Compound & Space group & System & Method & Calculated min. direct gap [eV] \\
\hline
Ag$_2$GeSSe$_2$ & Cmc2$_1$ & (010) slab, 3.6 Å thick & r2SCAN meta-GGA & 1.746 \\
W$_2$SeTe$_3$ & P2$_1$/m & two-dimensional structure, 1 layer thick & HSE12s & 1.469 \\
MgCd2Hg2S5 & Imm2 & - & PBEsol+D3 & 0.733 \\
Si2CGe & Fmm2 & (110) surface, 8.1 Å film & HSE06 hybrid DFT & 0.296 \\